Q: What does rev-vdW-DF2 give for the band of the O-H stretch of OH bonded to Si (one mode per cell) at the reacting site before the step B-O-H* + HfCl4 → B-O-HfCl3* + HCl (earlier: BCl3 binds at O-H and loses Cl as HCl, then H2O replaces the grafted group's Cl with OH, releasing HCl (twice)) on α-cristobalite SiO<sub>2</sub>(101) with a single-silanol density of 4.9 nm⁻² (1.6 nm² per periodic cell) (remark: such values missed their lab check in r2SCAN+rVV10)?
A: The harmonic vibrational frequency is 3630 cm-1.